Computed values

Compound	Case	Functional	Remark	Result
IrI3 adsorbed on Si-terminated IrSi(011) (axes b < a < c)	-	detailed balance with unit sticking on rev-vdW-DF2	this method missed its lab check on binding energies	desorption rate constant at 200 °C, log10(k/s⁻¹) -37.1; desorption rate constant at 300 °C, log10(k/s⁻¹) -27.4; desorption rate constant at 400 °C, log10(k/s⁻¹) -20.6
Si vacancy near the SiO2/Si(001) interface (model 3)	8.8 Å into Si from interface 2, 4-fold Si-coordinated site	DFT-HSE06	one site in one model; the defect moves or rebonds away from this site; this method missed its lab check; includes rebonding	vertical charge transition level above the Si VBM (charge 0 → -1) 1.08 eV; ionic relaxation energy in charge state -1 after a vertical transition from charge state 0 0.34 eV; vertical charge transition level above the Si VBM (charge -1 → 0) 0.34 eV; ionic relaxation energy in charge state 0 after a vertical transition from charge state -1 0.40 eV; total mass-weighted displacement, 0/-1 9.9 amu^½ Å
AlN(0001) with 3/4 ML NH2 and 1/4 ML NH3 on the top-layer Al atoms	reaction N-H* + MoO2Br2 → N-MoO2Br* + HBr, slab cell with a surface area of 1.00 nm²	ωB97M-V//r2SCAN+rVV10	not checked against measurements; the polar slab has an unscreened field	reaction energy from the separated reactants to the separated products 0.23 eV
gas-phase dissociative electron attachment e⁻ + Hf(NMe2)2(OH)2 → Hf(NMe2)2(OH)⁻ + OH	-	ωB97M-V//ωB97X-D3(BJ)	not checked against measurements	thermochemical onset at 0 K 5.50 eV
gaseous WI6	name: tungsten hexaiodide	binary-encounter-Bethe (BEB) theory on Hartree-Fock orbitals with an ωB97M-V threshold	not checked against measurements; Hartree-Fock's electronic state may differ from DFT's	maximum total electron-impact ionization cross section 35.9 Å²; electron energy at the ionization cross section maximum 54 eV
amorphous phosphosilicate with a 1:8 phosphorus-to-silicon atom ratio (represented by Si32P4O74)	reaction Si-O + H2 → Si-H + H-O of one molecule with one Si-O bond, average of 3 typical bonds	r2SCAN+rVV10	this method missed its lab check on reaction energies; the glass is a bond-switching model	reaction energy ΔE referenced to the isolated molecule and the bare glass, negative if favorable 1.32 eV
a-TiO2 with a surface OH coverage of 4.1 per nm²	inhibitor layer of ethanol (bound by EtOH + OH* → C2H5O* + H2O), in-plane cell area 1.46 nm², areal density of 0.7 molecules/nm²	r2SCAN+rVV10	one patch of a glass that a learned potential made; sensitive to the site	fractional surface coverage by the molecules' van der Waals spheres 0.14; largest opening diameter 9.8 angstrom; average layer height above the surface, taken at the molecules' uppermost atoms 1.3 angstrom
the reaction O2* → 2 O* on Si-terminated tetragonal MoSi2(112) precovered with 7.3 O per nm²	1.24 nm² cell	harmonic transition-state theory on r2SCAN+rVV10//rev-vdW-DF2	the same calculation in rev-vdW-DF2 missed its lab check on clean surfaces' barriers; the surface itself rearranges; the layer rearranges into a lower form than its reference; an adsorbed state may be short-lived; it may split as it lands; the layer has a lower arrangement that the search missed; counts from the reactant's rearranged layer; the top may be too high, as its layer is in a higher form than the reactant's; may include a further rebuilding of the surface	decadic logarithm of the forward rate coefficient in s⁻¹ at 200 °C 6.3; decadic logarithm of the forward rate coefficient in s⁻¹ at 300 °C 7.5; decadic logarithm of the forward rate coefficient in s⁻¹ at 400 °C 8.4
gas-phase reaction Sr(Me-amd)2 → Sr(Me-amd) + Me-amd	Me-amd: N,N'-dimethylacetamidinato	CCSD(T)//PBE0-D3(BJ)	not checked against measurements; the program warned about an electronic state	bond dissociation enthalpy, ΔH_298 419.5 kJ/mol
gaseous NiCl2(NMe3)⁻	anion of: dichloro(trimethylamine)nickel	ωB97M-V//ωB97X-D3(BJ)	-	spin degeneracy of the electronic ground state 2
one Au atom on free-standing monolayer 1T-PtSe2 with one Pt vacancy	where it lands from above	r2SCAN+rVV10	the spin state depends on the k-mesh	Hirshfeld atomic spin moment, Au 0.19 Bohr magnetons; total spin moment M_tot 1 Bohr magnetons
2H-molybdenum diselenide	copper interstitial (Cu_i)	DD-RSH-CAM	-	distance between Cu and its nearest neighbor Se in the +1 charge state 2.29 angstrom; distance between Cu and its nearest neighbor Se in the 0 charge state 2.28 angstrom
one Ir atom on free-standing monolayer InSe with one Se vacancy in the upper face	-	r2SCAN+rVV10	not checked against measurements; a trap on the path costs more to leave; from below, a trap on the path costs more to leave	ΔE‡ for downward passage through the sheet, relative to the landing site on the upper face 1.46 eV; crossing barrier from the lower face to the upper face, with the landed adatom as initial state 0.54 eV
isolated neutral Se–Bi diatomic system	for the lowest-energy unrestricted determinant found	scalar-relativistic r2SCAN	-	expectation value of the total spin-squared operator S² at r = 1.4 Å 0.76; expectation value of the total spin-squared operator S² at r = 1.5 Å 0.76; expectation value of the total spin-squared operator S² at r = 1.6 Å 0.76; expectation value of the total spin-squared operator S² at r = 1.8 Å 0.76; expectation value of the total spin-squared operator S² at r = 2 Å 0.76; expectation value of the total spin-squared operator S² at r = 2.2 Å 0.76
ZrCl4 adsorbed on hydroxylated β-Ga2O3(010) with 5.8 terminal OH and 5.8 bridging OH per nm²	coverage 0.73 × 10¹⁴ cm⁻², molecular state	r2SCAN+rVV10	partly dissociated, with a bond stretched by over 18%; at best metastable, as a reacted form is lower in r2SCAN+rVV10	shortest Cl(adsorbate)-Ga(surface) bond length 2.51 angstrom; shortest Zr(adsorbate)-O(surface) bond length 2.12 angstrom; O-H(surf)···Cl hydrogen bond length (shortest, H···Cl) 2.19 angstrom; largest change in d(Zr–Cl) from the free to the adsorbed molecule 0.474 angstrom
Σ5 (740)/(810)[001] asymmetric tilt grain boundary in fcc Rh	-	LAK + Landauer transport	the same calculation in r2SCAN missed its lab check	RA product 0.434 fΩ m²; ⟨R⟩ for electrons impinging from the (740) grain 50.6 %; ⟨R⟩ for electrons impinging from the (810) grain 51.1 %; ballistic Landauer conductance per unit area 1.172 ×10¹⁵ S/m²